Calculated properties

When tetragonal Co$_2$(AsO$_4$)F (No. 141) is calculated with r2SCAN+U+rVV10, the largest atomic moment is 2.62 μB, the magnetisation is 0.00 T and the lead of parallel spins over the best other order is -11 meV per magnetic atom.

When orthorhombic BeSb$_2$ (No. 20) is calculated with r²SCAN, the density is 4.93 g/cm³, the energy above competing phases is 51 meV/atom and the cohesive energy is 2.92 eV/atom.

We ran r2SCAN+U on triclinic Cr$_3$NF$_5$ (No. 1) and found that its energy of formation is -2.21 eV per atom.

When orthorhombic CeTc$_4$P$_2$ (No. 65) is calculated with GGA-PBE, the net moment is 0.04 μB per atom.

We ran r²SCAN on tetragonal NaTlRe$_2$O$_8$ (No. 82) and found that its volume is 16.3 Å³ per atom.

We ran r2SCAN+U+rVV10 on tetragonal ordered Sr$_{0.5}$Ca$_{0.5}$FeO$_2$ (No. 123) and found that its volume is 13.0 Å³ per atom.

We ran r2SCAN+U on MgNiP2O7 (C2) and found that its spin polarisation of a current along its best direction is 0.0 %, its largest altermagnetic splitting is 0.00 eV and its mean altermagnetic splitting is 0.000 eV.

We ran r²SCAN on orthorhombic ZrReTc (No. 74) and found that its energy of formation is -0.35 eV per atom.

We ran r²SCAN on hexagonal SrRh$_3$B$_2$ (No. 191) and found that its volume is 13.5 Å³ per atom.

When rhombohedral Sr$_2$Ni$_3$Si$_3$P$_6$ (No. 155) is calculated with r²SCAN, the volume is 18.2 Å³ per atom.

We ran r²SCAN on hexagonal Ca$_7$As$_3$ (No. 186) and found that its computed least direct gap is 0.35 eV.

When rhombohedral TiVN$_2$ (No. 166) is calculated with GGA-PBE, the energy of formation is -1.35 eV per atom.

When V20B6C3 (Amm2) is calculated with r²SCAN, the energy of formation is -0.50 eV per atom.

When trigonal NaAgCuFeO$_4$ (No. 156) is calculated with r2SCAN+U, the volume is 11.2 Å³ per atom.

When triclinic Pb$_2$HgCl$_6$ (No. 2) is calculated with r²SCAN, the electronic permittivity by r2SCAN is 4.47.

We ran GGA-PBE on RbCaU2Se4 (R-3m) and found that its volume is 28.0 Å³ per atom.

When tetragonal Gd$_2$Os$_5$Ga$_9$ (No. 139) is calculated with r²SCAN, the net moment is 0.00 μB per atom.

When hexagonal Rb$_2$NaP (No. 194) is calculated with HSE, the computed band gap is 0.83 eV.

When tetragonal gold(I) bromide (No. 138) is calculated with rev-vdW-DF2, the computed band gap is 1.40 eV.

When trigonal Rb$_2$MnCr$_2$Te$_5$ (No. 156) is calculated with r2SCAN+rVV10, the computed band gap is 0.16 eV.

When monoclinic Cs$_2$NiSe$_6$ (No. 12) is calculated with r2SCAN+rVV10, the volume is 30.9 Å³ per atom.

When RbLiGe2S5 (P2221) is calculated with HSE, the computed least direct gap is 3.16 eV.

We ran an optimally tuned hybrid (PBE-based, with a spin-orbit correction) on orthorhombic Cs$_2$LiAuS$_2$ (No. 66) and found that its computed excess of the least direct gap over the band gap, by the optimally tuned hybrid is 0.42 eV.

We ran HSE06, on the structure from HSEsol on tetragonal AgCuB$_2$S$_4$ (No. 82) and found that its electronic permittivity in HSE06 is 6.77.

When monoclinic Li$_3$AlS$_3$ (No. 5) is calculated with HSE, the computed least direct gap is 4.78 eV.

When rhombohedral ordered W$_{0.5}$Mo$_{0.5}$F$_3$ (No. 148) is calculated with r2SCAN+U, the largest atomic moment is 1.74 μB, the magnetisation is 0.00 T and the lead of parallel spins over the best other order is -12.3 meV per magnetic atom.

We ran r2SCAN+rVV10 on rhombohedral MgSn$_2$Cl$_6$ (No. 148) and found that its computed least direct gap is 3.89 eV.

We ran r²SCAN on rhombohedral calcium zirconate (No. 148) and found that its shear modulus is 63 GPa and its Young's modulus is 163 GPa. Experimentally, CaZrO3 (Pnma) has a Young's modulus of 180 GPa (ceramic).

When CeCo2Ni3 (P6/mmm) (ISPIN = 1) is calculated with r²SCAN, the energy of formation is -0.04 eV per atom.

When K4V2O7 (C2) is calculated with HSE, the computed band gap is 5.13 eV.

We ran r²SCAN on monoclinic BaCr$_2$Te$_4$ (No. 11) and found that its density is 5.44 g/cm³, its energy above competing phases is 28 meV/atom and its cohesive energy is 3.49 eV/atom.

We ran r²SCAN on tetragonal ZrCoZnGa$_4$ (No. 123) (non-spin-polarized) and found that its volume is 15.6 Å³ per atom.